First-principles data

| Compound | Space group | Case | Method | Remark | Result |
|---|---|---|---|---|---|
| Fe2OI2 | I4/mmm | - | r²SCAN | - | density 5.21 g/cm^3; cohesive energy Ec 3.64 eV/atom |
| K2CuGaP2 | P42/m, #84 | - | HSE | - | E_form -0.45 eV/atom |
| KPd3Br7 | R3, #146 | - | HSE | - | calculated E_gap 2.05 eV |
| NaFe2F6 | P1 | - | r²SCAN+U | - | cell volume per atom 12.5 A^3/atom |
| Ca4La3Au3 | P63mc, #186 | - | r²SCAN | - | cell volume per atom 32.4 A^3/atom |
| Ag2PdCl5 | P-1 | - | r²SCAN | - | cell volume per atom 22.9 A^3/atom |
| CsCr2F6 | C2 | - | r²SCAN+U | - | E_form -2.94 eV/atom |
| UIr2Si2 | I4/mmm, #139 | - | r²SCAN | - | density 13.64 g/cm^3; formation energy with respect to competing phases -98 meV atom⁻¹; cohesive energy Ec 6.79 eV/atom; DOS(EF) 0.38 per eV per atom |
| SrUTi2O6 | Pmn21 | compare: mixture | PBE against the same mixture | - | PBE decomposition energy Ed (compound minus competing-phase mixture) 81 meV atom⁻¹ |
| Na2Pt3Si5 | Ibam, #72 | - | r²SCAN | - | E_form -0.51 eV/atom |
| Au2MnGa | P4/mmm, #123 | - | r²SCAN | - | cell volume per atom 16.8 A^3/atom |
| LiCrVF6 | P-31c, #163 | transition: Curie | r²SCAN+rVV10 fit to orders, mean field | - | TC^MFA (total-energy mapping) 183 K |
| CaBi2S4 | R-3m, #166 | - | HSE06+D3 | - | magnetization M 0.00 μB/atom |
| double perovskite Pb2NiOsO6 | - | - | r²SCAN | - | E_form -1.18 eV/atom |
| Tl2OsO2Cl4 | I4/mmm, #139 | - | r²SCAN+rVV10 | - | bulk modulus B0 21 GPa |
| NiVF8 | P-1, #2 | - | r²SCAN+U | the magnetic order is undecided | highest magnetic moment on any atom 1.70 μ_B; magnetization 0.08 T; energy gain of the FM state over the most stable alternative spin configuration 0.0 meV per magnetic atom |